θ-Al2O3 [C2/m, monoclinic], v_Al, charge -2, spin 1/2, on the Al site with 4 O at a mean 1.77 Å, about Cs symmetry, nucleus: Al with 6 O at 1.80 to 2.09 Å, part of the defect, 6.34 Å from the atom with the most spin / DD-PBE0 on HSE06 geometries / ²⁷Al C_Q: -12.2 MHz / atomic spin population (Voronoi partitioning): 0.000 electrons